compound & case & theory & remark & ⁷¹Ga quadrupolar coupling constant C_Q [MHz] & ηQ \\
\hline
low-density a-InGaZnO₄ model with ρ = 5.53 g·cm⁻³ & Ga atom (bonded to 4 O at 1.82 to 1.88 Å), quenched structure 3, no defects & DFT-r2SCAN & such values missed their lab check; a learned potential made the glass & -11.2 & 0.82 \\